Computed values

crystal	symmetry	case	method	remark	result
γ′-Ni3Ga	-	(111) facet, 8.1 Å thick layer	WC	-	density of electronic states g(E) within roughly 0.2 eV on either side of the Fermi level 0.991 states/eV per atom; spin polarisation near the Fermi level -38.75 %; largest local spin magnetic moment μ_spin 0.304 μ_B
WGeSi	C2/m	(100) facet, 4.1 Å thick layer	DFT (PBE)	-	density of electronic states g(E) within roughly 0.2 eV on either side of the Fermi level 0.496 states/eV per atom
AuCd	-	(11-20) thin film, t ≈ 8 Å, outermost Cd atoms replaced with Li	DFT (PBE)	doubtful	density of electronic states g(E) within roughly 0.2 eV on either side of the Fermi level 0.352 states/eV per atom
fcc palladium	-	(111) facet, 15.9 Å thick layer	DFT (PBEsol)	-	density of electronic states g(E) within roughly 0.2 eV on either side of the Fermi level 2.278 states/eV per atom
Ti3Sn2Sb2	C2/m	(001) facet, 10.7 Å thick layer	DFT (PBE)	-	density of electronic states g(E) within roughly 0.2 eV on either side of the Fermi level 0.887 states/eV per atom
PdAu	-	(001) film, about 12 Å thick ({111} on the underlying cubic axes), with Pt for the outermost Pd	WC	-	density of electronic states g(E) within roughly 0.2 eV on either side of the Fermi level 0.861 states/eV per atom
HfZrSe3Te	Pm	-	PBE+D3(BJ)	doubtful	density of electronic states g(E) within roughly 0.2 eV on either side of the Fermi level 0.143 states/eV per atom
ScCoSi	Pnma	(010) facet, 5.9 Å thick layer	DFT (PBEsol)	-	density of electronic states g(E) within roughly 0.2 eV on either side of the Fermi level 0.922 states/eV per atom
IrCu	R-3m	(11-20) facet, 6.7 Å thick layer	vdW-DF-cx	-	density of electronic states g(E) within roughly 0.2 eV on either side of the Fermi level 1.372 states/eV per atom
monoclinic cobalt diantimonide	-	(001) facet, 11.5 Å thick layer	DFT (PBE)	-	density of electronic states g(E) within roughly 0.2 eV on either side of the Fermi level 0.450 states/eV per atom
TiAgAl2	P4/mmm	(110) facet, 10.2 Å thick layer	DFT (PBEsol)	-	density of electronic states g(E) within roughly 0.2 eV on either side of the Fermi level 0.652 states/eV per atom
HfMoN2	P-6m2	(11-20) surface, 3.6 Å film	DFT (PBEsol)	-	density of electronic states g(E) within roughly 0.2 eV on either side of the Fermi level 0.620 states/eV per atom
Fe3Ni2	C2/m	(100) facet, 17.0 Å thick layer	AM05	-	density of electronic states g(E) within roughly 0.2 eV on either side of the Fermi level 1.110 states/eV per atom; spin polarisation near the Fermi level -52.52 %; largest local spin magnetic moment μ_spin 2.639 μ_B
fcc lithium	-	(001) facet, 4.3 Å thick layer	DFT (r2SCAN)	-	density of electronic states g(E) within roughly 0.2 eV on either side of the Fermi level 0.561 states/eV per atom
TiW2CN2	P-6m2	(11-20) facet, 7.2 Å thick layer	DFT (PBEsol)	-	density of electronic states g(E) within roughly 0.2 eV on either side of the Fermi level 0.559 states/eV per atom
TiNbO4	I-4m2	(100) surface, 5.9 Å film	DFT (PBE)	-	density of electronic states g(E) within roughly 0.2 eV on either side of the Fermi level 0.324 states/eV per atom; spin polarisation near the Fermi level 25.53 %; largest local spin magnetic moment μ_spin 0.318 μ_B